Computed values

crystal; symmetry; theory; bulk modulus B0 [GPa]
Mn2Pd5Zn; Pbam; DFT (r2SCAN); 156
O10 Ru3 Sr2; P-1; DFT (r2SCAN); 76